Calculated properties

[r²SCAN] forsterite (Mg2SiO4) (space group Pnma), -0.75% uniaxial strain along [100]: directionally averaged hole effective mass (harmonic mean) = 2.111 m₀, energy relative to the unstrained structure = 0.380 meV per atom, uniaxial normal stress (compression negative) = -1.373 GPa
[LDA] rhombohedral Zn5S3Se2 (space group No. 160), shear strain of +3% between the [11-20] and [1-100] directions: directionally averaged hole effective mass (harmonic mean) = 0.355 m₀
[PBE] monoclinic GaScN2 (space group No. 8), keeping the GaAlN2 lattice (remark: doubtful): directionally averaged hole effective mass (harmonic mean) = 1.736 m₀
[BLYP] Si2GeO6 (space group C222), +1.6% biaxial strain in the (001) plane (remark: doubtful): directionally averaged hole effective mass (harmonic mean) = 2.748 m₀
[PBE] tetragonal GeHf5N8 (space group No. 82), under biaxial strain of -1.5% in the (001) plane: directionally averaged hole effective mass (harmonic mean) = 1.543 m₀, energy relative to the unstrained structure = 2.559 meV per atom, mean biaxial stress (tension positive) = -1.626 GPa
[r²SCAN] orthorhombic GaAlB2N4 (space group No. 38), +2% strain along the [100] axis, no transverse cell relaxation: directionally averaged hole effective mass (harmonic mean) = 0.609 m₀, energy relative to the unstrained structure = 5.298 meV per atom, uniaxial normal stress (compression negative) = 10.38 GPa
[WC] tetragonal lead zirconate titanate 50/50 (space group No. 123) (remark: doubtful): directionally averaged hole effective mass (harmonic mean) = 0.455 m₀
[LDA] monoclinic SnSi2O6 (space group No. 5), under 8 GPa pressure (remark: doubtful): directionally averaged hole effective mass (harmonic mean) = 2.232 m₀